DFT results

dissociation of adsorbed HCHO into adsorbed CH₂ and O on Ir(111) at an EtCp precoverage of 1.9 nm⁻², slab cell with a surface area of 1.61 nm²; RPBE//rev-vdW-DF2 (remark: not checked against measurements; an adsorbed state may be short-lived); ΔE_rxn (species adsorbed separately) -0.23 eV
dissociation of adsorbed cyclo[CH(O)CHCHCHCH] into adsorbed Cp and O on Rh(100); RPBE//rev-vdW-DF2 (remark: not checked against measurements); ΔE_rxn (species adsorbed separately) -0.74 eV